Crystal & System & Theory & Remark & 0 K thermochemical threshold energy [eV] \\
\hline
gas-phase dissociative electron attachment e⁻ + NiF(iPr-amd) → Ni(iPr-amd)⁻ (rearranged) + F & iPr-amd: N,N'-diisopropylacetamidinato & B2GP-PLYP-D3(BJ)//ωB97X-D3(BJ) & not checked against measurements; lacks the spin-orbit correction & 4.21 \\
gas-phase dissociative ionization e⁻ + ZrCl3(hfac) → ZrCl2(hfac) + Cl⁺ + 2 e⁻ & hfac: hexafluoroacetylacetonato & B2GP-PLYP-D3(BJ)//ωB97X-D3(BJ) & not checked against measurements & 16.65 \\
gas-phase dissociative ionization e⁻ + Ge(NHMe)(NEtMe) → Ge(NHMe)⁺ + NEtMe + 2 e⁻ & - & CCSD(T)//ωB97X-D3(BJ) & not checked against measurements & 9.77 \\
the gas-phase dissociative electron attachment e⁻ + Mo(CO)(PMe3) → Mo(PMe3)⁻ (as loosely held pieces) + CO & - & PBE0-D3(BJ)//ωB97X-D3(BJ) & not checked against measurements & 1.64 \\
gas-phase ion-pair formation e⁻ + Co(NH2)(cod) → Co(cod)⁺ + NH2⁻ + e⁻ & cod: 1,5-cyclooctadiene & r²SCAN-D4//ωB97X-D3(BJ) & not checked against measurements & 8.16 \\
Fe(CO)$_{2}$(PH$_{3}$)⁺ + CO + 2e⁻ channel in electron ionization of gas-phase Fe(CO)$_{3}$(PH$_{3}$) & - & CCSD(T)//ωB97X-D3(BJ) & not checked against measurements; some of this molecule's thresholds have a large triples correction; a ground state's spin is unsure; spin-contaminated & 8.12 \\
gas-phase dissociative electron attachment e⁻ + MgPhCl → MgCl⁻ + Ph & - & r²SCAN-D4//ωB97X-D3(BJ) & not checked against measurements & 1.38 \\
the gas-phase dissociative electron attachment e⁻ + YPhCl2 → YPhCl + Cl⁻ & - & B2GP-PLYP-D3(BJ)//ωB97X-D3(BJ) & not checked against measurements & 1.83 \\
the gas-phase dissociative electron attachment e⁻ + Mo(CO)5(SMe2) → Mo(CO)5⁻ + Me2S & - & PBE0-D3(BJ)//ωB97X-D3(BJ) & not checked against measurements & -0.58 \\
the gas-phase dissociative electron attachment e⁻ + Sc(NH2)(OiPr)2 → Sc(NH2)(OiPr) + OiPr⁻ & - & r²SCAN-D4//ωB97X-D3(BJ) & not checked against measurements & 3.23 \\
F⁻ + ZrF$_{3}$(NH$_{3}$)⁺ ion-pair channel of gas-phase ZrF$_{4}$(NH$_{3}$) under electron impact & - & CCSD(T)//ωB97X-D3(BJ) & not checked against measurements & 9.48 \\
gas-phase dissociative electron attachment e⁻ + ScEt3 → ScEt2 + C2H5⁻ & - & ωB97M-V//ωB97X-D3(BJ) & not checked against measurements & 3.16 \\
gas-phase dissociative electron attachment e⁻ + Sc(NMe2)2(OH) → Sc(NMe2)2 + OH⁻ & - & PBE0-D3(BJ)//ωB97X-D3(BJ) & not checked against measurements & 3.78 \\
gas-phase dissociative ionization e⁻ + Mg(SiMe3)Cl → Mg(SiMe3)⁺ + Cl + 2 e⁻ & - & r²SCAN-D4//ωB97X-D3(BJ) & not checked against measurements & 10.70 \\
gas-phase dissociative ionization e⁻ + Ge(Me-amd)2 → Ge(Me-amd) + Me-amd⁺ (rearranged) + 2 e⁻ & Me-amd: N,N'-dimethylacetamidinato & B2GP-PLYP-D3(BJ)//ωB97X-D3(BJ) & not checked against measurements & 11.31 \\
gas-phase dissociative ionization e⁻ + PCl2(OSiMe3) → PCl2⁺ + OSiMe3 + 2 e⁻ & - & CCSD(T)//ωB97X-D3(BJ) & not checked against measurements & 13.08 \\
the gas-phase dissociative ionization e⁻ + Pt(CO)2(NMe3) → Pt(CO)(NMe3) + CO⁺ + 2 e⁻ & - & r²SCAN-D4//ωB97X-D3(BJ) & not checked against measurements & 14.77 \\
gas-phase dissociative ionization e⁻ + SiBr(NMe2)3 → SiBr(NMe2)2 + NMe2⁺ (rearranged) + 2 e⁻ & - & PBE0-D3(BJ)//ωB97X-D3(BJ) & not checked against measurements & 9.82 \\
the gas-phase dissociative ionization e⁻ + SbCl3(NHMe2) → SbCl2(NHMe2) + Cl⁺ + 2 e⁻ & - & CCSD(T)//ωB97X-D3(BJ) & not checked against measurements & 16.41 \\
gas-phase dissociative ionization e⁻ + Te(NHMe)(NEtMe) → Te(NHMe) + NEtMe⁺ (rearranged) + 2 e⁻ & - & ωB97M-V//ωB97X-D3(BJ) & not checked against measurements & 6.94 \\
gas-phase ion-pair formation e⁻ + Ge(allyl)Me3 → Ge(allyl)Me2⁺ + CH3⁻ + e⁻ & - & CCSD(T)//ωB97X-D3(BJ) & not checked against measurements & 9.48 \\
gas-phase loss of neutral pyridine from YCl$_{3}$(py) on electron-impact ionization, giving YCl$_{3}$⁺ and 2 outgoing electrons & py: pyridine & ωB97M-V//ωB97X-D3(BJ) & not checked against measurements & 12.23 \\
gas-phase dissociative ionization e⁻ + MgCp(OtBu) → Mg(OtBu) + Cp⁺ + 2 e⁻ & - & B2GP-PLYP-D3(BJ)//ωB97X-D3(BJ) & not checked against measurements & 11.72 \\
gas-phase ion-pair formation e⁻ + MgPh2 → MgPh⁺ + Ph⁻ + e⁻ & - & ωB97M-V//ωB97X-D3(BJ) & not checked against measurements & 8.55 \\
gas-phase ion-pair channel Y(isopropyl)Cl$_{2}$ + e⁻ → YCl$_{2}$⁻ + isopropyl cation + e⁻ & - & ωB97M-V//ωB97X-D3(BJ) & not checked against measurements & 8.31 \\
the gas-phase dissociative electron attachment e⁻ + ZnCl(NC4H8) → ZnCl + NC4H8⁻ & ligand: pyrrolidino & CCSD(T)//ωB97X-D3(BJ) & not checked against measurements & 2.47 \\
the gas-phase dissociative ionization e⁻ + NiMe2(tmeda) → NiMe(tmeda)⁺ + CH3 + 2 e⁻ & tmeda: tetramethylethylenediamine & PBE0-D3(BJ)//ωB97X-D3(BJ) & not checked against measurements & 7.05 \\
the gas-phase ion-pair formation e⁻ + BBr3(thf) → BBr3⁻ + THF⁺ + e⁻ & thf: tetrahydrofuran & CCSD(T)//ωB97X-D3(BJ) & not checked against measurements & 9.38 \\
dissociative electron capture by gaseous Cr(CO)$_{5}$(OH$_{2}$) to form the Cr(CO)$_{4}$(OH$_{2}$)⁻ anion and neutral CO & - & ωB97M-V//ωB97X-D3(BJ) & not checked against measurements & 0.29 \\
gas-phase ion-pair formation e⁻ + InMe2(NMe2) → InMe2⁻ + NMe2⁺ (rearranged) + e⁻ & - & ωB97M-V//ωB97X-D3(BJ) & not checked against measurements & 7.22 \\
gas-phase dissociative ionization e⁻ + BMe3(PMe3) → BMe3⁺ + PMe3 + 2 e⁻ & - & B2GP-PLYP-D3(BJ)//ωB97X-D3(BJ) & not checked against measurements & 10.53 \\
GaCl(NiPr$_{2}$)⁻ formation by electron attachment to gas-phase GaCl$_{2}$(NiPr$_{2}$) with loss of a neutral chlorine atom & - & ωB97M-V//ωB97X-D3(BJ) & not checked against measurements & 2.05 \\